Computed values

formula & space group & functional & theoretical excess of the optical onset over the energy gap [eV] & lowest photon energy with direct absorption coefficient α_dir ≥ 10 μm⁻¹ [eV] & 589 nm absorption coefficient due to k-conserving transitions [per μm] & limiting efficiency of a 0.5-micrometre-thick solar cell based on the direct absorption spectrum [%] \\
\hline
triclinic RbAmI6 (rubidium americium iodide) & #2 & r²SCAN+rVV10 shifted to the HSE06 gap & 0.13 & 1.33 & 3.7 & 28.4 \\
monoclinic ordered Rb0.5K1.5AuAs & #6 & r²SCAN+rVV10 shifted to the HSE06 gap & 0.52 & 2.35 & 1.7 & 20.1 \\
rhombohedral Rb4Y3PuO8 (rubidium yttrium plutonium oxide) & #166 & r²SCAN shifted to the HSE06 gap & 0.25 & 5.99 & 0.085 & 14.8 \\
trigonal NaPtNpO6 (sodium platinum neptunium oxide) & #163 & r²SCAN shifted to the HSE06 gap & 0.29 & 3.05 & 0.00 & 12.7 \\
Li2PuPN & I4/mcm & r²SCAN shifted to the HSE06 gap & 0.04 & 1.41 & 31 & 23.8 \\
triclinic Co4MgO28P8 & #1 & r²SCAN+U shifted to the HSE06 gap & 0.02 & 1.03 & 6.3 & 30.2 \\
monoclinic S2Se2Te3Y4 & #12 & r²SCAN+rVV10 shifted to the HSE06 gap & 0.05 & 2.80 & 0.00 & 18.8 \\
rhombohedral KLaPo2 & #166 & r²SCAN+rVV10 shifted to the HSE06 gap & 0.68 & 2.69 & 0.00 & 7.6 \\